DFT results

[r2SCAN meta-GGA] SnSi7C8 in P3m1, -1.6% biaxial strain in the (0001) plane: E_strain = 10.39 meV per atom, mean biaxial stress (tension positive) = -9.642 GPa
[Stillinger-Weber (force field)] molybdenum selenide MoSe2, ultrathin sheet, +2.4% in-plane uniaxial strain perpendicular to the shortest lattice vector, other dimensions fixed: E_strain = 6.035 meV per atom, uniaxial stress (tension positive) = 2.505 N/m
[PET-OMat-S (machine-learned potential)] palladium nickel silicide PdNiSi in P-62m, +2% (11-20) biaxial strain: E_strain = 6.690 meV per atom, mean biaxial stress (tension positive) = 4.068 GPa
[DFT (PBE)] Nb3TaC2N2 in Pmm2, -2.25% (100) biaxial strain, out-of-plane dimension fixed: E_strain = 27.99 meV per atom, mean biaxial stress (tension positive) = -18.91 GPa
[DFT (PBE)] PbSi3Ge4 in Amm2, +4.5% shear strain between [001] and [010]: E_strain = 6.374 meV per atom, shear stress σ_s = 1.924 GPa
[rev-vdW-DF2] tungsten molybdenum telluride WMo3Te8 in Pmm2, -1% [100] uniaxial strain: E_strain = 1.015 meV per atom, applied uniaxial stress (σ > 0 for tension) = -1.245 GPa
[PBE+D3] ZnSiN2 in P3m1, +3.6% (0001) biaxial strain, out-of-plane dimension fixed: E_strain = 33.22 meV per atom, mean biaxial stress (tension positive) = 13.03 GPa
[PET-OMat-S (machine-learned potential)] trigonal Y2O2S, +1% (11-20) biaxial strain: E_strain = 2.086 meV per atom, mean biaxial stress (tension positive) = 2.001 GPa